Within DFT-r2SCAN, the Si-decorated Σ5 (310)[001] symmetric tilt grain boundary in bcc Mo (occupying Mo lattice sites, 3.19 solutes per nm²) (remark: the solute changed the boundary's structure) is found to have a shortest Si-Mo distance of 2.49 Å, a Bader charge of the Si solute of -0.63 e and an expansion normal to the boundary, relative to the clean one of -0.13 Å.